Relaxed structures from a DFT study of MeOH adsorbed on α-cristobalite SiO2(101) with 4.9 NH2 per nm²

They can include metastable forms and reference structures, such as a clean host or a free molecule. Learned potentials proposed many of the starting structures, and made any amorphous part.

A slab (CH28N8O57Si32), relaxed in r2SCAN+rVV10 with the first 40 atoms held:
126
Lattice="12.8567 0 0 -2.0524 12.6918 0 0 0 26" pbc="T T F"
H 7.08 2.814 5
H 3.353 5.987 5
H -0.375 9.16 5
H 8.755 12.333 5
H 1.73 0.184 5.474
H 10.859 3.357 5.474
H 7.132 6.53 5.474
H 3.405 9.703 5.474
O 5.86 1.102 6.332
O 2.133 4.275 6.332
O 11.262 7.448 6.332
O 7.535 10.621 6.332
Si 6.589 2.542 6.355
Si 2.862 5.715 6.355
Si -0.866 8.888 6.355
Si 8.264 12.061 6.355
Si 2.254 0.294 6.843
O 9.267 0.518 6.773
Si 11.383 3.467 6.843
O 5.539 3.691 6.773
Si 7.656 6.64 6.843
O 1.812 6.864 6.773
Si 3.929 9.813 6.843
O 10.941 10.037 6.773
O 0 2.816 6.898
O 9.129 5.989 6.898
O 5.402 9.162 6.898
O 1.675 12.335 6.898
Si 5.232 0.017 7.345
O 2.383 1.84 7.29
Si 1.505 3.19 7.345
O 11.512 5.013 7.29
Si 10.634 6.363 7.345
O 7.785 8.186 7.29
Si 6.907 9.536 7.345
O 4.058 11.358 7.29
O 7.806 2.577 7.414
O 4.078 5.75 7.414
O 0.351 8.923 7.414
O 9.48 12.096 7.414
Si 9.103 1.72 7.85
Si 5.376 4.892 7.848
Si 1.647 8.065 7.848
O 10.408 2.672 7.866
O 6.679 5.848 7.865
O 2.954 9.017 7.866
Si 10.779 11.238 7.852
O -0.773 12.191 7.865
O 5.275 0.652 8.822
O 1.55 3.814 8.832
O 10.672 6.999 8.824
O 6.922 10.168 8.832
O 8.897 1.15 9.348
O 5.177 4.316 9.341
O 1.429 7.498 9.345
O 10.582 10.671 9.353
Si 4.664 0.433 10.292
O 0.166 2.164 10.329
Si 0.95 3.579 10.308
O 9.293 5.34 10.318
Si 10.074 6.756 10.298
O 5.559 8.511 10.344
Si 6.342 9.926 10.315
O 1.859 11.692 10.337
O 3.645 1.631 10.623
O -0.07 4.786 10.641
O 9.051 7.954 10.647
O 5.317 11.112 10.71
Si 9.481 1.319 10.847
Si 5.746 4.471 10.845
Si 2.01 7.655 10.844
O 3.483 7.001 10.931
Si -1.704 10.838 10.859
O 10.948 0.663 10.954
O 7.224 3.833 10.961
O -0.226 10.199 10.975
O 9.592 2.87 11.292
O 5.864 6.028 11.284
O 2.139 9.207 11.292
O -1.602 12.386 11.31
O 5.87 0.475 11.371
Si 12.461 1.076 11.389
O 2.129 3.594 11.413
Si 8.741 4.246 11.378
O 11.271 6.774 11.383
Si 4.997 7.388 11.364
O 7.547 9.947 11.39
Si 1.296 10.591 11.382
Si 3.442 2.729 11.817
Si -0.277 5.909 11.798
Si 8.858 9.082 11.799
Si 5.113 12.301 11.799
O 8.489 0.534 11.861
O 4.753 3.692 11.85
O 1.028 6.873 11.867
O 10.166 10.037 11.867
N -0.221 1.739 12.947
N 8.947 4.908 12.937
N 5.166 8.005 12.957
N 1.523 11.234 12.951
H -0.396 2.732 13.07
H 8.75 5.896 13.067
H 4.728 8.903 13.119
H 1.311 12.222 13.076
N 3.223 2.003 13.321
H 6.835 2.509 13.254
N -0.531 5.177 13.313
N 8.604 8.354 13.319
N 4.766 11.76 13.388
H 3.849 11.326 13.481
H 11.359 5.097 13.605
H 7.638 8.265 13.608
H 12.287 1.22 13.739
H 2.295 1.921 13.704
H 8.622 4.378 13.733
H 4.909 7.375 13.706
H 1.149 10.71 13.73
H 5.473 11.255 13.903
H 3.987 1.85 13.972
H 0.083 5.387 14.083
H 9.208 8.586 14.091
C 6.699 2.491 14.34
H 6.172 0.624 14.35
H 6.247 3.437 14.641
O 5.826 1.449 14.744
H 7.682 2.399 14.821

A slab (CH28N8O57Si32), relaxed in r2SCAN+rVV10 with the first 40 atoms held:
126
Lattice="12.8567 0 0 -2.0524 12.6918 0 0 0 26" pbc="T T F"
H 7.08 2.814 5
H 3.353 5.987 5
H -0.375 9.16 5
H 8.755 12.333 5
H 1.73 0.184 5.474
H 10.859 3.357 5.474
H 7.132 6.53 5.474
H 3.405 9.703 5.474
O 5.86 1.102 6.332
O 2.133 4.275 6.332
O 11.262 7.448 6.332
O 7.535 10.621 6.332
Si 6.589 2.542 6.355
Si 2.862 5.715 6.355
Si -0.866 8.888 6.355
Si 8.264 12.061 6.355
Si 2.254 0.294 6.843
O 9.267 0.518 6.773
Si 11.383 3.467 6.843
O 5.539 3.691 6.773
Si 7.656 6.64 6.843
O 1.812 6.864 6.773
Si 3.929 9.813 6.843
O 10.941 10.037 6.773
O 0 2.816 6.898
O 9.129 5.989 6.898
O 5.402 9.162 6.898
O 1.675 12.335 6.898
Si 5.232 0.017 7.345
O 2.383 1.84 7.29
Si 1.505 3.19 7.345
O 11.512 5.013 7.29
Si 10.634 6.363 7.345
O 7.785 8.186 7.29
Si 6.907 9.536 7.345
O 4.058 11.358 7.29
O 7.806 2.577 7.414
O 4.078 5.75 7.414
O 0.351 8.923 7.414
O 9.48 12.096 7.414
Si 9.103 1.719 7.847
O 10.408 2.671 7.867
Si 5.377 4.893 7.851
O 6.68 5.848 7.864
Si 1.648 8.065 7.852
O 2.954 9.019 7.865
Si 10.778 11.238 7.852
O -0.774 12.192 7.865
O 5.266 0.655 8.824
O 1.537 3.827 8.823
O 10.661 6.997 8.825
O 6.944 10.173 8.824
O 8.894 1.143 9.345
O 5.186 4.325 9.351
O 1.445 7.502 9.353
O 10.577 10.677 9.354
Si 4.658 0.436 10.297
O 0.138 2.192 10.327
Si 0.923 3.607 10.294
O 9.254 5.38 10.343
Si 10.055 6.785 10.301
O 5.544 8.552 10.341
Si 6.343 9.958 10.299
O 1.83 11.709 10.335
O 3.64 1.641 10.636
O -0.093 4.815 10.626
O 9.048 8.001 10.635
O 5.338 11.18 10.629
Si 9.471 1.34 10.84
Si 5.74 4.512 10.86
Si 2.006 7.677 10.861
Si -1.717 10.857 10.861
O 10.931 0.677 10.981
O 7.208 3.862 11.019
O 3.48 7.036 10.986
O -0.244 10.214 10.991
O 9.584 2.892 11.263
O 5.85 6.069 11.285
O 2.118 9.232 11.297
O -1.606 12.413 11.291
O 5.856 0.461 11.384
Si 12.451 1.096 11.388
O 2.118 3.625 11.381
Si 8.737 4.271 11.405
O 11.258 6.804 11.379
Si 5 7.445 11.39
O 7.535 9.982 11.388
Si 1.277 10.614 11.392
Si 3.43 2.767 11.79
Si -0.295 5.932 11.791
Si 8.844 9.115 11.801
Si 5.112 12.288 11.79
O 8.459 0.589 11.879
O 4.728 3.737 11.864
O 1.011 6.892 11.871
O 10.145 10.079 11.877
N -0.202 1.755 12.948
N 8.998 4.864 12.976
N 5.219 8.09 12.955
N 1.503 11.27 12.953
H -0.38 2.749 13.068
H 5.026 9.079 13.089
H 1.312 12.261 13.08
H 8.758 5.827 13.184
N 3.188 2.02 13.306
N -0.543 5.175 13.297
N 8.593 8.373 13.313
N 4.879 11.558 13.309
H 8.304 1.7 13.505
H 2.213 1.914 13.568
H 11.338 5.056 13.553
H 7.622 8.26 13.582
H 3.913 11.45 13.597
H 12.281 1.244 13.734
H 6.358 3.045 13.668
H 8.77 4.232 13.736
H 4.873 7.561 13.742
H 1.147 10.749 13.742
H 3.745 2.322 14.089
H 0.016 5.459 14.086
H 9.17 8.638 14.094
H 5.482 11.798 14.08
O 8.154 2.192 14.325
H 6.202 1.445 14.425
C 6.75 2.393 14.455
H 6.584 2.864 15.424

A slab (CH28N8O57Si32), relaxed in r2SCAN+rVV10 with the first 40 atoms held:
126
Lattice="12.8567 0 0 -2.0524 12.6918 0 0 0 26" pbc="T T F"
H 7.08 2.814 5
H 3.353 5.987 5
H -0.375 9.16 5
H 8.755 12.333 5
H 1.73 0.184 5.474
H 10.859 3.357 5.474
H 7.132 6.53 5.474
H 3.405 9.703 5.474
O 5.86 1.102 6.332
O 2.133 4.275 6.332
O 11.262 7.448 6.332
O 7.535 10.621 6.332
Si 6.589 2.542 6.355
Si 2.862 5.715 6.355
Si -0.866 8.888 6.355
Si 8.264 12.061 6.355
Si 2.254 0.294 6.843
O 9.267 0.518 6.773
Si 11.383 3.467 6.843
O 5.539 3.691 6.773
Si 7.656 6.64 6.843
O 1.812 6.864 6.773
Si 3.929 9.813 6.843
O 10.941 10.037 6.773
O 0 2.816 6.898
O 9.129 5.989 6.898
O 5.402 9.162 6.898
O 1.675 12.335 6.898
Si 5.232 0.017 7.345
O 2.383 1.84 7.29
Si 1.505 3.19 7.345
O 11.512 5.013 7.29
Si 10.634 6.363 7.345
O 7.785 8.186 7.29
Si 6.907 9.536 7.345
O 4.058 11.358 7.29
O 7.806 2.577 7.414
O 4.078 5.75 7.414
O 0.351 8.923 7.414
O 9.48 12.096 7.414
Si 5.375 4.892 7.848
Si 9.104 1.719 7.852
O 10.408 2.673 7.865
O 6.681 5.845 7.866
Si 1.65 8.066 7.851
O 2.953 9.02 7.864
Si 10.778 11.238 7.852
O -0.774 12.192 7.865
O 5.272 0.653 8.824
O 1.539 3.828 8.825
O 10.666 7 8.823
O 6.934 10.171 8.825
O 5.167 4.316 9.345
O 8.902 1.157 9.354
O 1.458 7.498 9.351
O 10.574 10.676 9.353
Si 4.669 0.439 10.299
O 0.157 2.189 10.335
Si 0.931 3.608 10.298
O 9.269 5.364 10.328
Si 10.053 6.78 10.294
O 5.528 8.551 10.342
Si 6.328 9.957 10.301
O 1.816 11.726 10.341
O 3.666 1.664 10.625
O -0.086 4.812 10.638
O 9.036 7.987 10.626
O 5.32 11.173 10.635
Si 5.744 4.513 10.84
Si 9.465 1.337 10.861
Si 2.013 7.686 10.859
Si -1.722 10.85 10.861
O 10.938 0.694 10.991
O 7.205 3.851 10.981
O 3.481 7.036 11.016
O -0.247 10.208 10.984
O 9.575 2.893 11.292
O 5.856 6.065 11.263
O 2.123 9.243 11.284
O -1.609 12.404 11.298
O 5.86 0.463 11.388
Si 12.459 1.094 11.393
O 2.13 3.633 11.385
Si 8.725 4.269 11.388
O 11.249 6.799 11.38
Si 5.01 7.444 11.405
O 7.531 9.977 11.379
Si 1.272 10.618 11.389
Si 3.439 2.768 11.789
Si -0.296 5.94 11.79
Si 8.834 9.105 11.791
Si 5.116 12.287 11.801
O 8.471 0.559 11.877
O 4.735 3.759 11.88
O 1.002 6.91 11.863
O 10.141 10.064 11.871
N 8.93 4.927 12.948
N -0.173 1.751 12.954
N 5.27 8.039 12.975
N 1.488 11.263 12.955
H -0.363 2.742 13.081
H 8.752 5.921 13.07
H 1.29 12.251 13.088
H 5.028 9.002 13.182
N 3.202 2.033 13.305
N -0.536 5.196 13.307
N 8.586 8.348 13.297
N 4.865 11.546 13.313
H 4.629 4.834 13.534
H 2.623 5.967 13.504
H 2.236 1.938 13.598
H 11.347 5.085 13.57
H 7.61 8.228 13.553
H 3.895 11.433 13.584
H 12.327 1.231 13.743
H 8.561 4.415 13.736
H 5.04 7.408 13.735
H 1.142 10.732 13.741
H 3.814 2.249 14.075
H 0.018 5.506 14.091
H 9.143 8.633 14.086
H 5.445 11.807 14.094
O 4.451 5.364 14.325
C 3.04 5.528 14.414
H 2.533 4.575 14.606
H 2.849 6.201 15.251
